Computed values

DFT (PBEsol) run on NH2/NH-terminated β-Si3N4(0001) (6.0 NH2 nm⁻², 6.0 NH nm⁻²), band of the scissor of NH2 bonded to Si (one mode per cell) at the reacting site before the step N-MoCl4* + NH3 → N-MoCl3(NH2)* + HCl (earlier: MoCl5 binds at N-H and loses Cl as HCl; one surface proton had also moved), 1.5 nm² surface cell (remark: not checked against measurements) finished: per-cell infrared absorption intensity for light polarized normal to the surface = 18 km/mol
DFT (PBEsol) run on α-cristobalite SiO2(101) slab bearing 4.9 single silanols (≡Si-OH) per square nanometer of surface, band of the bend of OH bonded to Si (the lower in wavenumber of 2 such; one mode per cell) at the reacting site after the step O-SiH3* + H2O → O-SiH2(OH)* + H2 (earlier: SiH3(NiPr2) binds at O-H and loses NiPr2 as HNiPr2), 1.6 nm² surface cell (remark: not checked against measurements; the product may have lower forms) finished: per-cell infrared absorption intensity for light polarized normal to the surface = 14 km/mol
DFT (PBEsol) run on clean GaN(0001)-2×2 with Ga adatoms, band of the antisymmetric stretch of H bonded to two Ga (mixed with the symmetric stretch of H bonded to two Ga; one mode per cell) at the reacting site after the step H2O(g) → OH* + H* (at an adatom and the nearest rest atom (bare Ga and bare Ga)), 1.0 nm² surface cell (remark: not checked against measurements; the product may have lower forms; rough, from few k-points) finished: in-plane IR intensity per cell (x + y) = 600 km/mol
DFT (PBEsol) run on (2×1) phase of H-covered Ge(001), band of the bend of H bonded to two Ge (mixed with the bend of GeH bonded to two Ge; the lower in wavenumber of 2 such; one mode per cell) at the reacting site after the step H* + H* → H2(g) (with both atoms from the first of two neighbouring top atoms that aren't dimerised (GeH-H and GeH-H); each site atom also has an outer H), 2.6 nm² surface cell (remark: not checked against measurements; the product may have lower forms) finished: per-cell infrared absorption intensity for light polarized normal to the surface = 0.0 km/mol
DFT (PBEsol) run on AlN(0001), with three F for every four top Al atoms, band of the Al-F stretch of F bonded to Al (3 modes per cell), 1.0 nm² surface cell (remark: not checked against measurements; the slab has an unscreened polarization field; rough, from few k-points) finished: in-plane IR intensity per cell (x + y) = 16 km/mol
r²SCAN+rVV10 run on otherwise H-terminated Si(110), band of the scissor of SiH2 bonded to Cl and Si (one mode per cell) at the reacting site before the step SiH2Cl* → SiH* + HCl(g) (at two bonded surface atoms (Si-SiH2Cl and Si-H)), 1.3 nm² surface cell (remark: not checked against measurements; this method's intensities are noisy on Si and Ge, and weak ones by twofold or more) finished: per-cell infrared absorption intensity for light polarized normal to the surface = 3.8 km/mol
rev-vdW-DF2 run on amorphous HfO2 with a surface F coverage of 6.7 nm⁻², band of the antisymmetric Hf-O stretch of O bonded to three Hf (mixed with the Hf-F stretch of F bonded to Hf; skeletal bend at Hf bonded to F and five O; one mode per cell), 1.2 nm² surface cell (remark: not checked against measurements; one small patch, and a learned potential made the glass) finished: per-cell infrared absorption intensity for light polarized normal to the surface = 7.2 km/mol
rev-vdW-DF2 run on Si0.5Ge0.5(100)-(2×1):H (one H bonded to each dimer atom), band of the symmetric C-H stretch of CH3 bonded to Si (3 modes per cell) at the reacting site after the step Si-H* + SiMe3(NMe2) → Si-SiMe3* + HNMe2, 1.2 nm² surface cell (remark: not checked against measurements; one random arrangement of the alloy; the product may have lower forms) finished: per-cell infrared absorption intensity for light polarized normal to the surface = 4.9 km/mol
DFT (PBEsol) run on hydroxylated α-Al2O3(0001), with 15.3 bridging OH per nm², band of the O-H stretch of hydrogen-bonded OH bonded to two Al (2 modes per cell) at the reacting site before the step O-H* + MoOCl4 → O-MoOCl3* + HCl, 1.4 nm² cell (remark: not checked against measurements) finished: per-cell infrared absorption intensity for light polarized normal to the surface = 0.4 km/mol